{"compound": "tetragonal Pd4Ag2ZnHg", "space_group": "P4/mmm, No. 123", "system": "(1+1) SL", "method": "MACE-MPA-0 (machine-learned potential)", "C44 [GPa]": 65.52, "ν_VRH": 0.370, "polycrystalline longitudinal sound velocity [km/s]": 3.753, "aggregate shear-wave velocity VS [km/s]": 1.705, "θD^el [K]": 224.6}
{"compound": "TiCo2Pt", "space_group": "P4/mmm", "method": "PET-OMat-S (machine-learned potential)", "C44 [GPa]": 159.9, "ν_VRH": 0.237, "polycrystalline longitudinal sound velocity [km/s]": 5.438, "aggregate shear-wave velocity VS [km/s]": 3.193, "θD^el [K]": 450.8}
{"compound": "tetragonal In2AlPBi2", "space_group": "I-4m2, No. 119", "method": "PET-OMAD-S (machine-learned potential)", "C44 [GPa]": 26.24, "ν_VRH": 0.308, "polycrystalline longitudinal sound velocity [km/s]": 3.364, "aggregate shear-wave velocity VS [km/s]": 1.773, "θD^el [K]": 187.2}
{"compound": "hexagonal MnAl2Ga", "space_group": "P6_3/mmc, No. 194", "method": "PET-OMat-S (machine-learned potential)", "C44 [GPa]": 50.93, "maximum phonon frequency at Γ (simulation cell) [1/cm]": 334.4, "ν_VRH": 0.319, "polycrystalline longitudinal sound velocity [km/s]": 5.660, "aggregate shear-wave velocity VS [km/s]": 2.917, "θD^el [K]": 393.4}